DFT results

Formula	System	Functional	Remark	Oxygen K-edge photoabsorption cross section at peak 1 of 5 [Mb]	σ_abs at O K-edge peak 2 of 5 [Mb]	O K-edge XAS peak height (absolute cross section, 3rd of 5 peaks) [Mb]	Oxygen K-edge X-ray absorption cross section at peak 4 of 5 [Mb]	Oxygen K-edge X-ray absorption cross section at peak 5 of 5 [Mb]
amorphous InGaZnO4 (cooled at 270 K/ps)	O atom (neighbours Zn at 1.85 Å (which has 4 O), Zn at 1.92 Å (4 O), In at 2.08 Å (6 O)), defect-free, quenched sample 2, 1 eV broadening, energy scale calibrated to ZnO's measured peak	r2SCAN with half a core hole	not checked against measurements; a learned potential made the glass	0.86	0.87	0.92	0.55	0.60